DFT results

Compound  Symmetry  Theory  Remark  Energy of mixing from SiC and SnC in the F-43m structure [meV/atom]
ordered Sn0.5Si0.5C  No. 115  PBEsol  doubtful: it includes the strain energy of another functional's geometry  101.6